DFT results

rhombohedral AlGa2BN4 (R3m) | DFT (PBEsol) | incompressibility 215 GPa
Zr3S2Se3Te (P3m1) | r2SCAN+rVV10 | incompressibility 33 GPa